r2SCAN meta-GGA run on CsKRhF6 in P3m1 (remark: doubtful: the cells may be in different spin or electronic states, so their differences needn't come from the stated change) finished: E_mix (ref. Cs2RhF6 and K2RhF6, both P-3m1) = 13.18 meV atom⁻¹
r2SCAN meta-GGA run on FePt2Cu in Pmmm finished: DOS near EF (about ±0.4 eV) = 0.495 states/eV per atom, largest atomic spin magnetic moment = 3.514 μ_B
mTASK run on Ta3CN2 in P-6m2 finished: DOS near EF (about ±0.4 eV) = 0.332 states/eV per atom
r2SCAN meta-GGA run on (100)-oriented ordered HgS0.4Se0.4Te0.2 surface in I-4m2, t_film = 6.5 Å finished: ionization energy = 5.32 eV
DFT (PBEsol) run on CdKFBr2 in P2_1/m finished: average volume per atom = 27.9 Å³/atom
r2SCAN meta-GGA run on alpha-Sr2VO4 in I4/mmm finished: DOS near EF (about ±0.4 eV) = 0.265 states/eV per atom, spin polarisation in the vicinity of the Fermi level = 94.84 %, largest atomic spin magnetic moment = 0.858 μ_B
HSE12s run on CaPtSn in P-62m, (10-10) surface, 12.7 Å film finished: E_vac − EF = 3.02 eV
r2SCAN+D3(BJ) run on PtNb2Se6 in C2/m, sheet, 2 layers finished: avg. NN distance rNN = 2.525 Å, thickness t measured between outermost atomic centres = 10.09 Å, avg. interlayer spacing = 6.213 Å
r2SCAN meta-GGA run on (110)-oriented Heusler AlPd2Ti surface, t_film = 15.3 Å finished: E_vac − EF = 4.31 eV
r2SCAN meta-GGA run on In3AgGa4S8 in P4/m finished: E_f = -0.66 eV atom⁻¹
optB88-vdW run on B2 TiRu in Pm-3m, Sc substituting for Ru, 25% Sc finished: DOS near EF (about ±0.4 eV) = 0.963 states/eV per atom
r2SCAN+SOC run on Ta2AgAl3 in P63/mmc, (10-10) surface, 4.5 Å film finished: E_vac − EF = 4.41 eV